DFT results

Q: What does band alignment (HSE06, as a correction to r²SCAN+rVV10) give for the (100) surface of ZnTiN2 in Pna21 (against: water)?
A: The margin for making hydrogen at pH 7 by HSE06 is 2.32 eV, the margin for making oxygen at pH 7 by HSE06 is 0.00 eV and the limiting margin for splitting neutral water by HSE06 is 0.00 eV.

Q: What does r2SCAN give for PdSn2 in No. 142?
A: The magnetic moment is 0.00 μB per atom.